[r2SCAN] orthorhombic PtCuBe2 (space group Cmme): net magnetization = 0.00 μ_B/atom
[r2SCAN] hexagonal ThMnNi4 (space group P-62m): mass density = 9.89 g/cc, E_compound − E_competing phases = 54 meV/atom, cohesive energy E_c = 4.94 eV per atom, density of states at the Fermi level = 0.76 per eV per atom